Simulation summary

wurtzite CdO [P6$_{3}$mc, hexagonal], +2% biaxial strain in the (11-20) plane by DFT-PBEsol → lowest optical phonon at the zone centre (negative if imaginary) 51.82 cm⁻¹